Simulation summary

r2SCAN run on Ag4HgGe2S7 [Cc], Bi substituting for S (site 2 of 7), 1 in 14 (remark: doubtful) finished: total magnetic moment per cell = 0.999 Bohr magnetons
LDA run on In8Se7S [P3m1], neutral In vacancy (site 2 of 8), 48-atom cell (remark: doubtful) finished: total magnetic moment per cell = 0.155 Bohr magnetons, largest local magnetic moment (spin contribution) = 0.015 Bohr magnetons
LDA run on orthorhombic VMoSe4 [Pmma], neutral selenium vacancy (Vac_{Se}) (next to 1 Mo and 2 V), 24-atom cell (remark: doubtful) finished: total magnetic moment per cell = 0.006 Bohr magnetons
PBEsol run on red lead (Pb3O4), arsenic substitutional on oxygen (As_{O}) (site 2 of 2), 1 in 16 finished: total magnetic moment per cell = 0.926 Bohr magnetons, largest local magnetic moment (spin contribution) = 0.254 Bohr magnetons
r2SCAN run on orthorhombic TiNaCsO3 [Cmcm], hydrogen substitutional on oxygen (H_{O}) (6-fold site), 1 in 18 finished: total magnetic moment per cell = 1 Bohr magnetons, largest local magnetic moment (spin contribution) = 0.639 Bohr magnetons
PBEsol run on BaSc2Se4O12 [P-1], neutral Sc interstitial, 38-atom cell finished: total magnetic moment per cell = 1 Bohr magnetons, largest local magnetic moment (spin contribution) = 0.162 Bohr magnetons
PBEsol run on orthorhombic Ni5Co3 [Pmm2], neutral cobalt vacancy (V_{Co}) (site 1 of 3), 32-atom cell (remark: doubtful) finished: total magnetic moment per cell = 30.98 Bohr magnetons
PBEsol+SOC run on monoclinic YBaF5 [C2/c], europium substitutional on yttrium (Eu_{Y}), 1 in 4 finished: total magnetic moment per cell = 5.955 Bohr magnetons, largest local magnetic moment (spin contribution) = 5.862 Bohr magnetons, largest single-atom μ_orb (magnitude) = 1.310 Bohr magnetons
vdW-DF2 run on SrCa3Sn4O12 [Pm], Al substituting for Sn (site 2 of 2), 1 in 8 finished: total magnetic moment per cell = 1 Bohr magnetons, largest local magnetic moment (spin contribution) = 0.306 Bohr magnetons
PBEsol+SOC run on trigonal NaKTeBr6 [P312], neutral bromine vacancy (V_{Br}), 27-atom cell finished: total magnetic moment per cell = 0.990 Bohr magnetons, largest local magnetic moment (spin contribution) = 0.326 Bohr magnetons, largest single-atom μ_orb (magnitude) = 0.024 Bohr magnetons
r2SCAN run on rhombohedral FeRb2Se2O6 [R-3m], indium substitutional on iron (In_{Fe}), 1 in 4 finished: total magnetic moment per cell = 11 Bohr magnetons, largest local magnetic moment (spin contribution) = 3.378 Bohr magnetons
AM05 run on hexagonal Ca3AsP2 [P-62m], neutral nitrogen in an interstitial position (N_{i}), 36-atom cell (remark: doubtful: the moment doesn't fit the electron count, so bands are partly filled on this k-mesh) finished: total magnetic moment per cell = 0.747 Bohr magnetons, largest local magnetic moment (spin contribution) = 0.120 Bohr magnetons